First-principles data

At the optB88-vdW//rev-vdW-DF2 level, adsorbed IrCl3 on Ir(111) with preadsorbed NH at 7.8 per nm² (in-plane cell area 1.03 nm²) (remark: the same calculation in rev-vdW-DF2 missed its lab check on clean surfaces; the layer rearranges into a higher form than its reference, and a lower one may exist; an adsorbed state may be short-lived; it may split as it lands; the layer has a lower arrangement that the search missed) shows a change in adsorption energy relative to the clean surface (positive = weaker binding) of 0.39 eV.

According to r2SCAN+rVV10, the reaction Si-H + NH3 → Si-NH2 + H2 of one molecule with one Si-H bond in amorphous Si:H at 10 at.% H concentration (cell composition H12Si108) (at one 1.5 Å bond picked for a low transition state, with the attacked Si bonded to H at 1.50, Si at 2.35, Si at 2.36 and Si at 2.38 Å, and the leaving H to 1 Si, with the molecule beside it, before it reacts) (remark: a learned potential made the glass; other bonds change too) has a net atomic charge on the attacked Si (Bader) of 0.74 e, a net atomic charge of the leaving H from Bader analysis of -0.63 e, a q_Bader(N of the molecule) of -1.41 e and a q_Bader(transferred H) of 0.47 e.

At the r2SCAN level, Rh migration by the vacancy mechanism in NbC (Fm-3m) (on Nb's site, paired with a vacancy of Nb, rich limits set by the pure elements or spontaneous vacancies, ignoring other compounds) (remark: this method missed its lab check; diffusion in real samples may be far faster) shows a Nb-rich activation energy for diffusion via equilibrium vacancies of 7.15 eV and a C-rich activation energy for diffusion via equilibrium vacancies of 7.09 eV.

At the ωB97M-V//r2SCAN+rVV10 level, the reaction Zr(C2H5)2* + F* + Zn(C2H5)2(g) → Zr(C2H5)3* + ZnF(C2H5)(g) at a top Zr atom (originally bonded to 6 F) on a-ZrF4 (surface area of 1.39 nm² per cell) (remark: not checked against measurements; one site of one small amorphous model) shows a reaction energy of ligand uptake of 1.59 eV.